Computed values

crystal; symmetry; theory; theoretical gap between filled and empty levels [eV]
InB2N3; P3m1; LDA; 0.000